DFT results

## PV$_{3}$ (Pm$\bar{3}$n), neutral vacant vanadium site (Va$_{V}$), 32-atom cell
DFT-PBEsol results
remark: doubtful: the average over energy may be far from the value at the Fermi level itself, and can even change the other way
density of states within about 0.4 eV of the Fermi level: 0.750 states/eV per atom

## Ti2Mo3S10 (Cm)
HSE06+D3(BJ) results
density of states within about 0.4 eV of the Fermi level: 0.222 states/eV per atom